Computed values

Q: What does r²SCAN on HSE06 geometries give for Si on Hf's site next to W on Hf's site in monoclinic HfO2 [P21/c] (charge 0, spin 1, about C1 symmetry, nucleus: O with 1 Si at 1.70 Å, 1 W at 2.36 Å and 2 Hf at 2.42 to 2.77 Å, 2.36 Å from the atom with the most spin)?
A: The oxygen-17 quadrupole coupling constant (QCC) is -5.47 MHz and the Voronoi spin population of the atom is 0.044 electrons.